DFT results

formula	case	functional	remark	result
ferroelectric Pca2_1 Hf$_{0.5}$Zr$_{0.5}$O$_{2}$(111) film sandwiched between Ru(0001) electrodes under short-circuit conditions	6 cation planes thick, ordered alloy, hcp Ru strained to the oxide's in-plane lattice, abrupt single-domain model, P relative to fluorite (cubic), top Ru electrode with its interface plane replaced by Mo, P away from the top interface	HSE06 band edges on the r2SCAN+rVV10 line-up	this method missed its lab check	φ$_{Bn}$ at the interface where P points from the electrode into the film 1.59 eV; electron Schottky barrier height with polarization pointing toward the interface 2.47 eV; hole SBH at the interface on the tail side of the polarization vector 4.16 eV; hole injection barrier at the electrode to which the polarization points 3.29 eV
a shorted capacitor of polar (Pca21) ZrO2 (001) between Ti-ended TiN(111) electrodes	8 cation planes thick, rock-salt TiN strained to fit the film, abrupt single-domain model, polarization counted from cubic fluorite, with 1/2 O removed for each outermost cation at its top interface, polarized toward the top interface	HSE06 band edges on the r2SCAN+rVV10 line-up	this method missed its lab check; a band edge is near the Fermi level in r2SCAN+rVV10, so carriers may spill into the film; electrons in the film probably pin an interface's barrier	φ$_{Bn}$ at the interface where P points from the electrode into the film 1.27 eV; electron Schottky barrier height with polarization pointing toward the interface 0.64 eV; hole SBH at the interface on the tail side of the polarization vector 4.29 eV; hole injection barrier at the electrode to which the polarization points 4.93 eV
a shorted capacitor of polar (Pca21) HfO2 (001) between Ti-ended TiN(111) electrodes	8 cation planes thick, rock-salt TiN strained to fit the film, abrupt single-domain model, polarization counted from cubic fluorite, with 1 O added for each outermost cation at its top interface, polarized toward the top interface	LDA on r2SCAN+rVV10 geometries	the same calculation in HSE06 missed its lab check	φ$_{Bn}$ at the interface where P points from the electrode into the film 0.87 eV; electron Schottky barrier height with polarization pointing toward the interface 0.70 eV; hole SBH at the interface on the tail side of the polarization vector 3.42 eV; hole injection barrier at the electrode to which the polarization points 3.60 eV
ferroelectric Pca2_1 Hf$_{0.5}$Zr$_{0.5}$O$_{2}$(001) film sandwiched between W(111) electrodes under short-circuit conditions	t$_{FE}$ = 8 cation layers, cation-ordered, W (bcc) strained to the FE, abrupt interfaces, single domain, P referenced to Fm-3m fluorite	RPBE on r2SCAN+rVV10 geometries	the same calculation in HSE06 missed its lab check; the electrode is strained by up to 6.7%	electron Schottky barrier height with polarization pointing toward the interface 2.17 eV
a shorted capacitor of polar (Pca21) HfO2 (111) between Ru(0001) electrodes	6 cation planes thick, hcp Ru strained to fit the film, abrupt single-domain model, polarization counted from cubic fluorite, with 1 O removed for each outermost cation at its top interface, polarized toward the top interface	HSE06 band edges on the r2SCAN+rVV10 line-up	this method missed its lab check	φ$_{Bn}$ at the interface where P points from the electrode into the film 2.40 eV; electron Schottky barrier height with polarization pointing toward the interface 2.01 eV; hole SBH at the interface on the tail side of the polarization vector 3.68 eV; hole injection barrier at the electrode to which the polarization points 4.06 eV
TiN/Al$_{0.67}$Sc$_{0.33}$N/TiN stack in short circuit ((0001)-oriented wurtzite film, Ti-terminated (111) electrodes)	8 cation planes thick, ordered alloy with zigzag chains of the rarer cation, rock-salt TiN strained to fit the film, abrupt single-domain model, with Al in place of all the outermost cations at its top interface, polarized away from the top interface	HSE06 band edges on the r2SCAN+rVV10 line-up	this method missed its lab check; the electrode is strained by up to 5.6%	φ$_{Bn}$ at the interface where P points from the electrode into the film 1.05 eV; electron Schottky barrier height with polarization pointing toward the interface 2.15 eV; hole SBH at the interface on the tail side of the polarization vector 3.36 eV; hole injection barrier at the electrode to which the polarization points 2.26 eV
orthorhombic (Pca2_1) Hf$_{0.5}$Zr$_{0.5}$O$_{2}$(001) ferroelectric capacitor with Ti-terminated TiN(111) electrodes at zero bias	film 8 cation planes thick, ordered alloy, rock-salt TiN strained in-plane to the film, abrupt one-domain model, polarization measured against cubic fluorite, Mo-for-metal substitution in the electrode's first plane at the top interface, polarization away from the top interface	RPBE on r2SCAN+rVV10 geometries	the same calculation in HSE06 missed its lab check; the film became distorted at an interface	φ$_{Bn}$ at the interface where P points from the electrode into the film 1.22 eV; electron Schottky barrier height with polarization pointing toward the interface 0.33 eV; hole SBH at the interface on the tail side of the polarization vector 2.90 eV; hole injection barrier at the electrode to which the polarization points 3.79 eV